We ran r2SCAN+rVV10 on a slab model of the orthorhombic Pca21 Hf0.5Zr0.5O2 (101) surface (free-standing, 8 cation layers) (both faces modified, each with 1 × (2 Cl replacing one O) per 37 Å² cell, Hf and Zr occupying alternate planes, polar along c) (remark: not checked against measurements; it may have no barrier to the lower form; only metastable) and found that its polar displacement in the middle of the film as a fraction of the bulk value, along the bulk displacement direction is 51 %, its abs. IP polar displacement, cations vs. anions, film center is 0.149 Å and its surface-normal component of the polar displacement at mid-thickness (cations vs. anions, toward the positive face) is 0.059 Å.